Computed values

Task: estimate the r²SCAN+SOC result for PtCuMnSc in F4̄3m.
Answer: magnetic moment 1.08 μB per atom